DFT results

Crystal & Symmetry & System & Functional & Remark & Ionisation energy [eV] & expt. \\
\hline
(010) orthorhombic ordered Sc0.8In0.2N surface & Immm & t_film = 6.8 Å & rev-vdW-DF2 & - & 4.13 & - \\
low cristobalite (silicon(IV) oxide) & - & (001) surface, t_film = 7.0 Å & PBE+D3(BJ) & - & 8.08 & SiO2 (amorphous): ionisation energy 9.4 eV \\
MnCl3 & P3212 & sheet, 1 layer & r2SCAN+rVV10 & not the ground state & 7.11 & - \\
(110) tetragonal ordered Mg0.5Zn0.5O surface & P4/mmm & t_film = 10.6 Å & DFT (LDA) & - & 4.91 & - \\
rhombohedral GeSb2Se2Te2 & R3m & 2D sheet, 1L & DFT (LDA) & doubtful & 6.08 & - \\
(10-10) hexagonal gallium monophosphide surface & - & t_film = 10.1 Å & WC & - & 5.30 & GaP (F-43m): ionisation energy 5.86 eV \\
In3TeSeS & Cm & sheet, 2 layers & PBE+D3(BJ) & doubtful & 5.34 & - \\
rhombohedral PbHgTe2 & R3m & 2D sheet, 1L & HSE06@PBE & doubtful & 5.60 & - \\